Computed values

| Crystal | Symmetry | Case | Method | Remark | ΔH$_f$ [eV atom⁻¹] | measured |
|---|---|---|---|---|---|---|
| niobium zirconium oxide NbZr$_3$O$_8$ | #166 | - | LDA | doubtful: it includes the strain energy of another functional's geometry | -3.74 | - |
| zirconium cobalt nickel silicide ZrCoNiSi$_2$ | #119 | - | PBEsol | - | -0.87 | - |
| tantalum zirconium carbide TaZr$_2$C$_3$ | #139 | - | PBEsol | - | -0.86 | - |
| Eu$_2$Al$_2$GeS$_7$ | #113 | - | PBE+U | - | -1.57 | - |
| tetragonal scheelite NaO$_4$I | - | - | r²SCAN | doubtful: it includes the strain energy of another functional's geometry | -0.79 | formation enthalpy -429.3 kJ/mol (298.15 K) |
| MoPI | P-6m2 | - | PBE | doubtful: it includes the strain energy of another functional's geometry | 0.13 | - |
| hafnium mercury nitride Hf$_2$HgN$_2$ | #99 | - | rSCAN | doubtful: it includes the strain energy of another functional's geometry | -0.95 | - |
| PbGe$_5$Si$_{10}$ | #1 | - | PBE | doubtful: it includes the strain energy of another functional's geometry | 0.10 | - |
| gallium lead oxide GaPbO$_2$ | #194 | - | MACE-MPA-0 (machine-learned potential) | - | -1.07 | - |
| NbSiAs | #129 | - | r²SCAN | - | -0.65 | - |
| In6O | R-3m | - | r²SCAN | - | -0.25 | - |
| SnSiC$_2$ | #156 | P3m1 ordered phase, 38% dissimilar pairs | PBE | - | 0.41 | - |
| ScAlN2 | C2 | - | PET-OMAD-S (machine-learned potential) | - | -1.64 | - |
| orthorhombic germanium monosulfide | - | - | PBEsol | doubtful: it includes the strain energy of another functional's geometry | -0.32 | formation enthalpy -69 kJ/mol (orthorhombic) |
| TaNbP2 | P-6m2 | - | RPBE | - | -0.95 | - |
| sodium gold chloride NaAuCl$_2$ | #123 | - | LDA | - | -1.04 | - |
| silver aluminum sulfide | #156 | - | WC | - | -0.74 | - |
| Sn$_2$Si$_3$GeN$_8$ | #6 | - | PET-MAD-S 1.6 (machine-learned potential) | - | -0.48 | - |
| EuZn2PAs | P3m1 | - | MACE-MPA-0 (machine-learned potential) | - | -0.72 | - |
| lanthanum nickel silicide LaNiSi | #109 | - | LDA | - | -0.73 | - |
| SbAlPAs | #156 | - | PET-OMAD-S (machine-learned potential) | - | 0.02 | - |
| AlBAs$_2$ | #38 | - | PBE+D3(BJ) | - | 0.44 | - |
| barium calcium niobium oxide BaCaNb$_2$O$_6$ | #123 | - | r²SCAN | - | -3.05 | - |
| Ge3SSeTe | P3m1 | - | PBEsol | - | -0.19 | - |
| Au2FI | Amm2 | - | PBEsol+D3(BJ) | doubtful: it includes the strain energy of another functional's geometry | -0.31 | - |
| NiAs-type CrTe | P63/mmc | - | MS2 | not the ground state; doubtful: it includes the strain energy of another functional's geometry | -0.07 | - |
| Ag$_2$NiSn intermetallic | #59 | - | PBEsol | - | 0.00 | - |
| niobium tantalum titanium silicide NbTaTi$_2$Si$_4$ | #25 | - | LDA | doubtful: it includes the strain energy of another functional's geometry | -0.48 | - |
| gallium aluminum oxide GaAl$_3$O$_6$ | #148 | R$\bar{3}$ ordered phase, 12% dissimilar pairs | LDA | doubtful: it includes the strain energy of another functional's geometry | -3.05 | - |
| WC-type niobium nitride | - | - | PBEsol | - | -1.37 | NbN (hexagonal): formation enthalpy -56.8 kcal/mol |
| Ge$_2$SSe | #31 | - | PET-MAD-S 1.6 (machine-learned potential) | doubtful: it includes the strain energy of another functional's geometry | -0.21 | - |
| indium gallium arsenide InGa$_2$As$_3$ | #156 | - | PBE | - | -0.29 | - |